Computed values

HSE06 with spin-orbit coupling where it matters, at 300 K gives Zn3SiAs2Se2 (P-4m2) an n-type DOS effective mass md* at the HSE06 level of 0.15 m0. HSE06 with spin-orbit coupling where it matters, at 300 K predicts that GaSi4As (P6_3mc) has an n-type DOS effective mass md* at the HSE06 level of 1.57 m0. HSE06 with spin-orbit coupling where it matters, at 300 K gives Zr2NbTe7 (I4/mmm) (carriers: electrons) an n-type DOS effective mass md* at the HSE06 level of 1.03 m0. HSE06 with spin-orbit coupling where it matters, at 300 K predicts that LiBiSe2 (R-3m) has an n-type DOS effective mass md* at the HSE06 level of 0.26 m0.